Computed values

Q: What does PBE+D4 give for InGa3AlSb5 (Imm2) (+2.4% biaxial strain in the (001) plane)?
A: The average in-plane stress (σxx + σyy)/2 (tensile > 0) is 1.580 GPa.

Task: estimate the EAM (force field) result for 2H-silver.
Answer: minimum optical phonon frequency ω_min at the Γ point (imaginary modes negative) 64.05 cm-1